Calculated properties

formula  system  functional  remark  result
second intermediate in the aqueous cleavage of the Si-O bond of Si(OH)2(O⁻)-OSiH3 (a cluster model of SiO2 in an alkali) by acid hydrolysis with H3O⁺  3 further explicit waters, etchant at 1 mol/L, associative path; at this point: adduct  B3LYP-D4/C-PCM  -  silicon–oxygen separation along the bond to the leaving group 1.758 Å
adsorbate-free Cu(111)  band of the up-and-down vibration of H bonded to three Cu (one mode per cell) at the reacting site after the step aniline → NHPh* + H* (aniline dissociates at a bond to H), computational cell 0.9 nm² in area  r2SCAN+rVV10  not checked against measurements; the product may have lower forms  integrated IR absorption intensity per cell, polarised along the surface normal 0.8 km/mol